Compound & Symmetry & Theory & Remark & Formation energy from the elements [eV/atom] \\
\hline
TiRuNi₃Ga₃ & Amm2 & DFT (PBEsol) & - & -0.5 \\
ZrZn₂Sb & I-4m2 & DFT (PBEsol) & - & -0.4 \\
BaPb₃O₄ & Cmmm & r²SCAN+rVV10 & doubtful: it includes the strain energy of another functional's geometry & -1.6 \\
Sn3Ge3Se5Te & P4mm & MS-PBEl & doubtful: it includes the strain energy of another functional's geometry & -0.2 \\
Ir₃RhCo₆ & P3m1 & hybrid DFT (HSE06) & doubtful: the cell isn't fully relaxed & -0.1 \\
ZrHfCu & P4/mmm & DFT (r2SCAN) & - & -0.1 \\
Na₂BiSbO₄ & C2 & r²SCAN+D3(BJ) & doubtful: it includes the strain energy of another functional's geometry & -1.6 \\
Sn₃Sb & I-42d & hybrid DFT (HSE06) & doubtful: it includes the strain energy of another functional's geometry & 0.1 \\
Ca₂AgCuS₂F₂ & P-4m2 & rSCAN & doubtful: it includes the strain energy of another functional's geometry & -2.2 \\
FeRu₆Sb & P4/mmm & PET-OMat-S (machine-learned potential) & - & 0.2 \\
TaVMoGa4 & I-4m2 & DFT (PBEsol) & - & -0.2 \\
HfPtAu₇ & Imm2 & SevenNet-0 (machine-learned potential) & - & -0.3 \\
GdKSe2 & R-3m & DFT (r2SCAN) & - & -2.0 \\
Hf₃ZrFe₄ & P4/mmm & MS-PBEl & doubtful: it includes the strain energy of another functional's geometry & -0.3 \\
Sr2SiTeSe3 & P21/m & PET-MAD-S 1.6 (machine-learned potential) & - & -1.5 \\
Ruddlesden–Popper K3Cd2F7 & I4/mmm & DFT (r2SCAN) & - & -2.7 \\
BaTaCoO₆ & P312 & DFT (PBEsol) & - & -2.1 \\
SrCu₂GeS₄ & P3₂21 & MS2 & doubtful: it includes the strain energy of another functional's geometry & -0.8 \\
LaPdCuCd & R3m & vdW-DF3-opt2 & doubtful: it includes the strain energy of another functional's geometry & -0.4 \\
HfMgTi₂As₂ & I4mm & SevenNet-0 (machine-learned potential) & - & -0.8 \\
GaAl₂C & R-3m & vdW-DF3-opt2 & doubtful: it includes the strain energy of another functional's geometry & 0.0 \\
AgHg2InS4 & Cm & PET-MAD-S 1.6 (machine-learned potential) & - & -0.4 \\
HfSnS₂Se₂ & P-3m1 & r²SCAN-L & doubtful: it includes the strain energy of another functional's geometry & -1.0 \\
Cr₂GaN & R-3m & MACE-MPA-0 (machine-learned potential) & - & -0.3 \\